Calculated properties

## NiPd2Pt in C2/m
DFT (r2SCAN) results
bare Drude plasma energy: 5.57 eV
smallest principal Drude plasma energy ħω_p: 4.70 eV
lowest plasmon excitation energy: 23.32 eV
plasmonic quality factor −ε<sub>1</sub>/ε<sub>2</sub> at 633 nm: 0.71
solar energy absorption of an opaque layer: 27 %
light transmittance τ<sub>v</sub> of a 10 nm layer: 20 %

## Li<sub>2</sub>CoSiO<sub>4</sub> in Pmn2<sub>1</sub>
r²SCAN+U results
conduction-band effective mass: 21.00 m_0

## RbGa<sub>3</sub>(SeO<sub>3</sub>)<sub>2</sub>F<sub>6</sub> in P6<sub>3</sub>mc
DFT (r2SCAN) results
conduction-band effective mass: 4.50 m_0

## Sr6V9O2S22 in P-1
hybrid DFT (HSE06) results
computed minimum direct energy gap: 1.08 eV